{"compound": "NbCu₂AgTe₄", "space_group": "P4̄2m, #111", "system": "(001) facet", "method": "r2SCAN+rVV10", "VBM depth below vacuum [eV]": 4.5}
{"compound": "BaCu2VO5", "space_group": "P212121", "method": "r²SCAN", "G [GPa]": 21, "modulus of elasticity in tension [GPa]": 57}
{"compound": "SnCu₃", "space_group": "P6₃/mmc, #194", "method": "r²SCAN", "magnetic moment [Bohr magnetons per atom]": 0.0}
{"compound": "ZrTiNi2Ge2", "space_group": "P-4m2", "method": "r²SCAN", "E_f [eV/atom]": -0.8}
{"compound": "TaYN₂", "space_group": "Pnma, #62", "method": "r²SCAN", "average volume per atom [Å³/atom]": 13}
{"compound": "Pt15MoS16", "space_group": "I-4", "method": "r²SCAN", "E_f [eV/atom]": -0.5}
{"compound": "TcLa₁₅O₁₅Se₄S₈F", "space_group": "Pm, #6", "system": "(010) facet", "method": "r²SCAN", "E_surf [J/m^2]": 0.7}
{"compound": "Al₂Ru₂YB", "space_group": "P4/mmm, #123", "method": "r²SCAN", "G [GPa]": 100, "modulus of elasticity in tension [GPa]": 247}
{"compound": "Ca8Ta16O31", "space_group": "Pm", "method": "r²SCAN", "average volume per atom [Å³/atom]": 13}
{"compound": "Sr₃Al₂O₉B₂", "space_group": "P3̄m1, #164", "method": "r²SCAN", "magnetic moment [Bohr magnetons per atom]": 0.0}
{"compound": "ordered In₀.₇₅Al₀.₂₅As", "space_group": "P4̄3m, #215", "system": "missing As atom (v_As)", "method": "the study of a defect in DD-RSH-CAM (with r2SCAN+rVV10's lattice and size correction)", "DD-RSH-CAM acceptor transition level of the defect relative to the valence band maximum [eV]": 1.01, "ΔE between deepest V_anion level and nearest band edge (DD-RSH-CAM) [eV]": 0.13, "DD-RSH-CAM donor ionization energy [eV]": 0.13}
{"compound": "La₄Si₂PO₈Cl", "space_group": "Pnma, #62", "method": "r2SCAN+rVV10", "average volume per atom [Å³/atom]": 16}